Calculations on rock-salt scandium monoantimonide with r2SCAN with spin-orbit coupling yield an E_inv (r2SCAN, negative for inverted bands) of -0.44 eV.
Calculations on Bi3ScMo2O12 in C2/c with HSE06 with spin-orbit coupling where it matters, over all directions yield an average electron effective mass of 5.46 m_e.
Calculations on D03 trimanganese silicide with Meep, on r2SCAN yield a polarization extinction ratio (PER) of the wire grid at 365 nm of 45.6 dB and an optical transmission through the wire-grid polarizer (WGP) at 365 nm of 61 %.
Calculations on Ca2Ni3O8 in C2/m with Boltzmann equation in r2SCAN yield a relative coherence contribution to the lattice thermal conductivity at 300 K (BTE, r2SCAN) of 1.24 %, a κ_L anisotropy (max/min) at 300 K from the r²SCAN phonon BTE of 1.60, a lowest directional κ_L at 300 K (r2SCAN) of 14.47 W m⁻¹ K⁻¹, a mean relative phonon linewidth at 300 K (BTE, r2SCAN) of 0.66 % and an average lattice thermal conductivity at 300 K from the Boltzmann transport equation with r2SCAN of 19.42 W m⁻¹ K⁻¹.
Calculations on Sr2Hf7O16 in R-3 (temperature: 300, grain: 20, mass of: Sr, mass: 40.1) with Boltzmann equation in the hybrid HSE06, with Sr's mass set to 40.1 yield an average lattice thermal conductivity at 300 K for a grain size of 20 nm (BTE, HSE06, atomic mass of one element changed) of 2.18 W m⁻¹ K⁻¹.
With r²SCAN, we obtain for BeZnSi2As4 in I-4 an average volume per atom of 20.2 Å³/atom.
Calculations on In2BiAs(110) in P-4m2 with r2SCAN+rVV10 yield a surface energy of 0.56 J/m².
With r²SCAN, we obtain for Mg4GeSi in R-3m a crystal density of 2.57 g/cm³, a decomposition energy ΔE_d (compound minus competing phases) of 0 meV atom⁻¹ and a cohesive energy per atom of 2.84 eV atom⁻¹.
Calculations on Sc2TeS2 in Immm with Boltzmann equation in r2SCAN yield a proportion of the phonon thermal conductivity due to interband tunnelling at 300 K in r2SCAN of 2.55 %, a κ_L anisotropy (max/min) at 300 K from the r²SCAN phonon BTE of 1.71, a 300 K lattice thermal conductivity (LTC) in the lowest-κ direction from r2SCAN Boltzmann transport calculations of 4.41 W m⁻¹ K⁻¹, a mean relative phonon linewidth at 300 K (r2SCAN) of 2.9 % and an average lattice thermal conductivity at 300 K from the Boltzmann transport equation with r2SCAN of 6.15 W m⁻¹ K⁻¹.
Calculations on Sc4GeSe3(100) in I4/mmm with r²SCAN yield a surface energy of 0.61 J/m².
With HSE, we obtain for In2GeSe in I-42d a calculated smallest direct band-gap energy E_g,dir of 0.39 eV, a calculated fundamental gap including spin–orbit effects of 0.30 eV, a crystal density of 5.33 g/cm³ and a decomposition energy ΔE_d (compound minus competing phases) of 20 meV atom⁻¹.
Calculations on SnO2 (tin(IV) oxide) in P3121 with HSE yield a low-frequency dielectric constant of 6.2. When SnO2 (cassiterite, P42/mnm) is measured, the static permittivity is 14 (natural mineral grains).
With r²SCAN, we obtain for the (01-11) surface of trigonal BaSi2 in P-3m1 a vacuum work function of 3.24 eV.
Calculations on ErAu2In in Fm-3m with GGA-PBEsol yield an enthalpy of formation of -0.74 eV atom⁻¹.
With HSE06 with spin-orbit coupling, we obtain for Ca4TiN4 in P-1 a minimum direct gap minus fundamental gap from HSE06 with spin-orbit coupling of 0.15 eV and a SOC-induced band gap narrowing (HSE06) of 0.00 eV.
With r2SCAN+D4, we obtain for β-krypton(II) fluoride in P42/mnm an enthalpy of formation of -0.10 eV atom⁻¹. As measured, KrF2 (solid) has a formation enthalpy of 20 kJ/mol, or 0.0691 eV/atom (298 K).
Calculations on CaC4O4 (calcium squarate) in I41/amd with r²SCAN yield an enthalpy of formation of -1.23 eV atom⁻¹.
Calculations on IrSbTe in P213 with r²SCAN yield an enthalpy of formation of -0.48 eV atom⁻¹.
Calculations on Ca3SnTe4 in R-3m with DD-r2SCANH with spin-orbit coupling yield a calculated band gap of 1.97 eV.
Calculations on Nb2V2C3 in C2/m with r²SCAN yield a calculated band gap of 0.00 eV.
With r²SCAN, we obtain for Cu3O2 in R-3m a total magnetic moment per atom of 0.19 μB per atom.
Calculations on ordered Hg0.4Cd0.4Zn0.2Te in C2 with r²SCAN yield a crystal density of 6.52 g/cm³, a decomposition energy ΔE_d (compound minus competing phases) of 6 meV atom⁻¹ and a cohesive energy per atom of 2.00 eV atom⁻¹.
With r²SCAN, we obtain for In3Te2(10-14) in R-3m (remark: perhaps lowered by a distortion) a surface energy of 0.10 J/m².
With r²SCAN, we obtain for Zr3InC2 MAX phase a width of the hyperbolic energy window of 0.00 eV, a C* value in CIELAB colour space of 4, a L* colour parameter of 75.2, an a* value of -1, a b* component in CIE L*a*b* color space of 4 and a lowest principal plasma energy of 1.87 eV.